[BLYP] BaIrRhP2 (I-4m2), (100) surface, 7.8 Å film: density of electronic states g(E) within roughly 0.2 eV on either side of the Fermi level = 0.310 states/eV per atom
[PBEsol] (010)-oriented Sc3AsTe surface (P2_1/m, #11), 7.9 Å thick: density of electronic states g(E) within roughly 0.2 eV on either side of the Fermi level = 0.980 states/eV per atom
[HSE06] (010)-oriented NbW4Mo surface (Cmm2, #35), 13.4 Å thick: density of electronic states g(E) within roughly 0.2 eV on either side of the Fermi level = 0.495 states/eV per atom
[PBEsol] FeNbGe2 (P4/nmm, #129): density of electronic states g(E) within roughly 0.2 eV on either side of the Fermi level = 0.595 states/eV per atom, spin polarization near the Fermi level = -28.84 %, Hill-averaged shear modulus GH = 84.40 GPa, Young's modulus (Voigt–Reuss–Hill average) = 216.0 GPa, c11 = 244.0 GPa, c12 = 155.6 GPa
[PBEsol] (010)-oriented TiMoAl2 surface (Imm2, #44), 12.6 Å thick: density of electronic states g(E) within roughly 0.2 eV on either side of the Fermi level = 0.686 states/eV per atom
[r2SCAN] (110)-oriented HfRhPdSn surface (F-43m, #216), 4.6 Å thick: density of electronic states g(E) within roughly 0.2 eV on either side of the Fermi level = 0.708 states/eV per atom
[r2SCAN+rVV10] Pd4Cu5 (I4/mmm), (110) surface, 5.7 Å film (remark: doubtful): density of electronic states g(E) within roughly 0.2 eV on either side of the Fermi level = 0.470 states/eV per atom
[r2SCAN] Fe2Si (P-3m1), (11-20) surface, 3.9 Å film: density of electronic states g(E) within roughly 0.2 eV on either side of the Fermi level = 0.741 states/eV per atom, spin polarization near the Fermi level = -37.72 %, max. atomic spin moment ms = 2.587 μB
[SCAN+rVV10] Ti4InSbN2 (P-6m2, #187): density of electronic states g(E) within roughly 0.2 eV on either side of the Fermi level = 0.662 states/eV per atom
[r2SCAN+SOC] Ta3W4Mo2 (P-3m1), (10-10) surface, 7.8 Å film: density of electronic states g(E) within roughly 0.2 eV on either side of the Fermi level = 0.837 states/eV per atom
[r2SCAN] Al2B3As3Sb2 (Imm2), (010) surface, 3.7 Å film (remark: doubtful: the cells may differ in a second way, such as a distortion that only some of them made, so their differences needn't come from the stated change): density of electronic states g(E) within roughly 0.2 eV on either side of the Fermi level = 0.313 states/eV per atom
[LDA] HfAg, (001)-oriented film, approximately 13 Å thick, with Ta on the outermost Hf sites: density of electronic states g(E) within roughly 0.2 eV on either side of the Fermi level = 0.918 states/eV per atom
[r2SCAN] Mn3Fe, (0001) film, about 12 Å thick ({0001} on the underlying hexagonal axes), with Co for the outermost Fe: density of electronic states g(E) within roughly 0.2 eV on either side of the Fermi level = 1.166 states/eV per atom
[r2SCAN] (100)-oriented TiVO4 surface (I4_1md, #109), 9.7 Å thick: density of electronic states g(E) within roughly 0.2 eV on either side of the Fermi level = 0.168 states/eV per atom, spin polarization near the Fermi level = 99.67 %, max. atomic spin moment ms = 1.458 μB
[HSE06] TiPtAu, (001)-oriented film, ~8 Å thick, indexed on the ordered crystal's axes: density of electronic states g(E) within roughly 0.2 eV on either side of the Fermi level = 0.789 states/eV per atom
[HSE06] (110)-oriented PtNi2CuAl4 surface (P4mm, #99), 4.1 Å thick: density of electronic states g(E) within roughly 0.2 eV on either side of the Fermi level = 0.255 states/eV per atom